Calculated properties

reaction Rh(acac)(CO)2* → Rh(acac)(CO)* + CO* on Rh(111) precovered with 5.1 O per nm², 1.57 nm² cell, acac: acetylacetonate
functional: rev-vdW-DF2
d_TS(Rh-C), breaking bond: 2.82 Å
imaginary frequency of the transition state (magnitude, rigid slab): 195 cm^-1
net Bader charge on the adsorbate in the activated complex: -0.01 e
zero-point energy contribution to the forward activation barrier: -0.02 eV

gas-phase reaction SiH3CH3 → CH4 + SiH2
functional: ωB97M-V//PBE0-D3(BJ) in PySCF
remark: not checked against measurements
heat of reaction, ΔH, at 298 K: 219.6 kJ mol⁻¹

bixbyite In2O3 [Ia-3], Mg on In's site next to a vacancy of In, charge -1, spin 1/2, on the In site with 6 O at a mean 2.18 Å and the In site with 6 O at a mean 2.19 Å, about C1 symmetry, nucleus: Mg with 5 O at 2.05 to 2.15 Å, part of the defect, 2.52 Å from the atom with the most spin
functional: DD-PBE0 on HSE06 geometries
²⁵Mg quadrupolar coupling constant C_Q: 7.97 MHz
N↑ − N↓ in the atom's Voronoi cell: 0.000 electrons

disilicon dinitride oxide [#36], B on the Si site paired with interstitial H (B_{Si}–H_{i}), charge +1, spin 1/2, about C1 symmetry, nucleus: N with 1 B at 1.52 Å and 2 Si at 1.73 to 1.74 Å, 2.57 Å from the atom with the most spin
functional: HSE
smallest-magnitude principal value of the ¹⁴N hyperfine tensor: -0.54 MHz
¹⁴N principal hyperfine coupling constant (middle by magnitude): -0.85 MHz
¹⁴N hyperfine A-tensor eigenvalue with the largest absolute value: 11.9 MHz
part of the ¹⁴N hyperfine constant a_iso due to core-electron spin polarization: -4.14 MHz

Si(OSiH3)3–F in an aqueous environment, before any attack on the bond shown by the dash
functional: B3LYP-D4/C-PCM
silicon–fluorine separation along the bond to the leaving group: 1.605 Å

a shorted capacitor of wurtzite GaN (0001) between N-ended WN(0001) electrodes, 8 cation planes thick, NiAs-type WN strained to fit the film, abrupt single-domain model
functional: r2SCAN+rVV10
remark: the same calculation in HSE06 missed its lab check; an electrode reconstructed; in GaN, electron barriers came out too high and hole barriers too low
n-type SBH (polarization away from the interface): 1.58 eV
Φ_n (P pointing toward the interface): 1.65 eV
p-type Schottky barrier with polarisation pointing away from the interface: 0.75 eV
hole injection barrier at the electrode to which the polarization points: 0.68 eV

rock-salt MgO with 2 Be for Mg in 16 formula units, one quasi-random cell, (111) film at +2% biaxial strain, space group P1, pseudocubic axes a ≤ b ≤ c
functional: GGA-PBEsol
remark: not checked against measurements
lattice constant a: 4.229 Å
b-axis lattice constant: 4.231 Å
unit cell parameter c: 4.255 Å
V/Z: 19.02 Å3
maximum deviation of the cell angles from 90°: 1.6 degrees

one Sb atom on free-standing monolayer h-BN with a divacancy
functional: HSE06+rVV10 on r2SCAN+rVV10 geometries
remark: not checked against measurements; leaving the opening costs more
penetration barrier through the sheet from the landing site: 1.37 eV

monoclinic P21/c ZrO2 with 3.12% Si substitution on the cation sublattice and 3.12% uncompensated vacancies on the O sublattice, stress-free, one quasi-random Zr31SiO62 cell
functional: HSE06 on r2SCAN+rVV10 geometries
remark: not checked against measurements
energy referenced to the polar Pca21 structure: -59.6 meV per formula unit

gas-phase dissociation GaH(NMe2)2⁺ → GaH(NMe2) + NMe2⁺
functional: ωB97M-V//ωB97X-D3(BJ)
remark: not checked against measurements; a ground state's spin is unsure; the ion is taken intact, though it has a lower isomer
dissociation energy at 0 K: 4.54 eV

wurtzite indium nitride [#186], P on the In site (P_{In})
functional: r2SCAN with HSE06 band edges
remark: a further charge may be stable; this method missed its lab check
highest stable charge state: 2 e
minimum stable charge q_min: 0.00 e

gaseous SiH2I2
functional: PBE0-D3(BJ)
μ: 0.81 D
HOMO level: -7.76 eV
computed HOMO–LUMO separation: 6.26 eV
zero-point energy (ZPE): 49.0 kJ mol⁻¹
S° at 298 K: 326 J/(mol K)

In-substituted wurtzite AlN (25% of all cation sites) with substitution limited to every second c-plane cation layer, stress-free, Al36In12N48 cell
functional: r2SCAN+rVV10
Q_Bader(Al), mean: 2.49 e
Q_Bader(In), mean: 1.55 e
Q_Bader(N), mean: -2.26 e

tetragonal molybdenum disilicide, Al on the Mo site (Al_{Mo})
functional: RPBE
remark: not checked against measurements
relaxation volume ΔV_rel: 3.9 Å3
slope of the defect formation energy versus biaxial strain in the (001) plane (tensile positive): -120 meV/%
dE_f/dε (uniaxial stress ∥ [100], tensile ε > 0): -45 meV/%

reaction chain-C6* → CCCCC* + C* on Al/Ni-terminated NiAl(110), chain-C6: a chain of bare carbon atoms
functional: r2SCAN+rVV10//rev-vdW-DF2
remark: the same calculation in rev-vdW-DF2 missed its lab check
E_a from the adsorbed reactant: 1.45 eV

SiCl2N(CH3)2* dissociation to SiClN(CH3)2* and Cl* on C54-phase TiSi2(131) with mixed Si/Ti termination (indexed with a < b < c)
functional: harmonic transition-state theory on rev-vdW-DF2
remark: this method missed its lab check on barriers; a reactant or product has no intact minimum
base-10 logarithm of the forward reaction rate constant in s⁻¹ at 200 °C: 12.5
base-10 logarithm of the forward reaction rate constant in s⁻¹ at 300 °C: 12.6
base-10 logarithm of the forward reaction rate constant in s⁻¹ at 400 °C: 12.6

cyclo[CCCH(O)CHCHCH]* → cyclo[CCCCH(O)CHCH]* + H* on Mo(321)
functional: harmonic transition-state theory on optB88-vdW//rev-vdW-DF2
remark: the same calculation in rev-vdW-DF2 missed its lab check on barriers
base-10 logarithm of the forward reaction rate constant in s⁻¹ at 200 °C: 3.4
base-10 logarithm of the forward reaction rate constant in s⁻¹ at 300 °C: 5.1
base-10 logarithm of the forward reaction rate constant in s⁻¹ at 400 °C: 6.3
300 °C reverse rate constant per site at unit coverages, log10(k/s⁻¹): 4.5

amorphous In-Ga-Zn-O (In:Ga:Zn = 2:2:1), O atom (bonded to 2 In, 1 Ga and 1 Zn; 3.49 Å from the defect) at interstitial H (charge +1; as a hydroxyl; nearest metals In at 2.3 Å, Ga at 2.6 Å, In at 2.6 Å, In at 2.7 Å and Ga at 2.9 Å)
functional: LAK on r2SCAN geometries
remark: such values missed their lab check; a learned potential made the glass; the sign means little, as η is near 1
C_Q(¹⁷O): 1.81 MHz

GaN:Zn,Si (25 and 25 cat%, respectively), layered hexagonal structure with the layers fixed flat, stress-free, one quasi-random Ga24Zn12Si12N48 cell
functional: r2SCAN+rVV10
remark: not checked against measurements
a: 3.253 Å
c lattice parameter: 4.641 Å

hydrogen interstitial in the subsurface region of Mo3Si(110) (Si-terminated), 1.5 H atoms/nm², most stable site up to 2.15 Å deep
functional: rev-vdW-DF2
H z-coordinate relative to the top atoms of the clean slab (positive towards vacuum): -1.28 Å
distance between H and the closest Mo atom: 1.82 Å
Bader net atomic charge Q(H): -0.41 e

an isolated pair of neutral Ni and Br atoms, lowest electronic state found, relative to the separate atoms
functional: scalar-relativistic LDA
remark: not checked against measurements
interaction energy at a separation of 0.25 Å: 9997.0 eV
interaction energy at a separation of 0.3 Å: 6603.4 eV
interaction energy at a separation of 0.35 Å: 4370.8 eV
interaction energy at a separation of 0.4 Å: 2986.5 eV
interaction energy at a separation of 0.45 Å: 2125.2 eV
interaction energy at a separation of 0.5 Å: 1554.2 eV

aqueous [Ge(C2O4)(OH)3(H2O)]⁻, distorted octahedral, singlet, ligand bound by 2 carboxyl O; ligand, in any protonation state: oxalate
functional: B3LYP-D4/C-PCM with no outer waters
distance from the most positive H to its bonded O atom: 0.972 Å
zero-point vibrational energy: 240.4 kJ mol⁻¹
coordination number of Ge: 6

the aqueous conversion of [Fe(C2H3O2)(H2O)5]²⁺ (octahedral, sextet, ligand bound by 1 carboxyl O) to [Fe(C2H3O2)(H2O)4]²⁺ (octahedral, sextet, ligand bound by 2 carboxyl O), balanced by liquid water; ligand, in any protonation state: acetate
functional: LC-ωPBE-D3(BJ)/SMD//B3LYP-D4 with no outer waters
remark: not checked against measurements
standard Gibbs energy change at 25 °C: 6.8 kJ mol⁻¹

gaseous Ru(O)H, name: hydridooxoruthenium
functional: r2SCAN-D4//ωB97X-D3(BJ)
remark: the doublet is spin-contaminated, so the true gap may differ much
electronic energy of the S = 1/2 state relative to the S = 3/2 state: 0.41 eV

amorphous TiO2 with 4.1 OH per nm², reaction O-H* + Ru(tmm)(CO)3 → O-Ru(CO)3(tmm·H)* (Ru(tmm)(CO)3 = tricarbonyl(trimethylenemethane)ruthenium) at a full inhibitor layer of bis(dimethylamino)dimethylsilane (bound by SiMe2(NMe2)2 + H* → SiC4H12N* + C2H7N; 2.0 per nm²), 1.46 nm² cell, gas at 10 Pa
functional: transition-state theory on rev-vdW-DF2//r2SCAN+rVV10
remark: not checked against measurements; an unconfirmed saddle; one patch of a glass that a learned potential made; the product can fall back, so it assumes a further step that takes 1 s; with estimated vibrations
log10 of the net rate per site in s⁻¹ at 150 °C, ignoring competing reactions: -14.9
log10 of the net rate per site in s⁻¹ at 250 °C, ignoring competing reactions: -14.7
log10 of the net rate per site in s⁻¹ at 350 °C, ignoring competing reactions: -14.6

titanium nitride [#225], (7 -1 1) surface plane, unreconstructed, vicinal to (100), lowest-energy edge termination in PBEsol at midway chemical potentials, whose least coordinated atom is N with 3 neighbours, with 0.5 more N atoms per period than the crystal and its terraces would have
functional: r2SCAN+rVV10 on rescaled PBEsol geometries
remark: not checked against measurements
WF: 3.62 eV

[Cu(C2H3N3)2(H2O)3]²⁺ dissolved in water, square pyramidal, doublet, ligand bound by 2 ring N, protonated at ring N ×2; ligand, in any protonation state: 1,2,4-triazole
functional: ωB97M-V/SMD//B3LYP-D4 with 12 explicit outer waters
net intrinsic atomic orbital charge of the outer-sphere water molecules: 0.40 e

second transition state for hydrolysis of the Al–Sb bond in the AlSb cluster model Al(OH)2(H2O)-SbH2 in water, 3 further explicit waters, in pure water, hydrolysis; at this point: H transfer
functional: B3LYP-D4/C-PCM
aluminum–antimony separation along the bond to the leaving group: 4.292 Å
magnitude of the imaginary wavenumber: 1284 cm^-1

bare GaAs(110) surface, O atom (in ClMoO2; bonded to Mo, and to Ga of the surface; one of 2 alike) of the adsorbed product of the step MoO2Cl2 → MoO2Cl* + Cl*, coverage 0.74 per nm²
functional: HSE06 ΔSCF on r2SCAN+rVV10 geometries
remark: not checked against measurements; the product may have lower forms; less sure, as electrons probably drifted into a level that the hole pulls down
O 1s XPS chemical shift referenced to the O atom bonded to Mo in the free MoO2Cl2 molecule: -2.31 eV

bare Ru(0001), reaction Ru(C6H6)(chd) → Ru(chd)* + C6H6* (Ru(C6H6)(chd) = (benzene)(1,3-cyclohexadiene)ruthenium), 1.01 nm² cell, gas at 10 Pa
functional: transition-state theory on optB88-vdW//r2SCAN+rVV10
remark: r2SCAN+rVV10 missed its lab check on sticking probabilities; a higher saddle may lie on the way; crowded by its periodic images; the adsorbed molecule has a nearly broken bond; the product can fall back, so it assumes a further step that takes 1 s; the saddle covers only part of the step; with estimated vibrations
log10 of the net rate per site in s⁻¹ at 150 °C, ignoring competing reactions: 3.4
log10 of the net rate per site in s⁻¹ at 250 °C, ignoring competing reactions: 3.9
log10 of the net rate per site in s⁻¹ at 350 °C, ignoring competing reactions: 3.6
log10 of the net rate per site in s⁻¹ at 450 °C, ignoring competing reactions: 3.4

bare Cu(111), inhibitor layer of methoxytrimethylsilane (bound by SiMe3(OMe) → SiC4H11O* + ½ H2), 1.48 nm² cell
functional: optB88-vdW//r2SCAN+rVV10
remark: r2SCAN+rVV10 missed its lab check on layers' densities and losses; the full layer is bonded otherwise than a lone molecule; the full layer is unfavourable at 200 °C and 100 Pa; this layer may not form
number of molecules per unit area at saturation (until sites run out or further molecules gain over 0.5 eV less than the first): 2.7 molecules per nm²

reaction Ir(EtCp)(CO)2* → Ir(cyclo[C(CHCH3)CHCHCHCH])(CO)2* + H* on Ir(111)
functional: RPBE//rev-vdW-DF2
E_a from the adsorbed reactant: 0.62 eV
saddle-point energy with respect to the gaseous reactant: -0.47 eV